Task: estimate the r²SCAN with HSE06 band edges result for Li on Mg's site in calcium ferrite-type MgAl2O4 (Pnma) (remark: further charges may be stable).
Answer: number of singly occupied orbitals in the 0 charge state 1 and number of singly occupied orbitals in the -1 charge state 0.00

Task: estimate the r²SCAN+rVV10 with HSE06 band edges result for P on S's site in HfS3 (P21/m) (site 2e at 0.03 0.25 0.83).
Answer: number of singly occupied orbitals in the +3 charge state 0.00, number of singly occupied orbitals in the +2 charge state 1, number of singly occupied orbitals in the +1 charge state 0.00, number of singly occupied orbitals in the 0 charge state 1 and number of singly occupied orbitals in the -1 charge state 0.00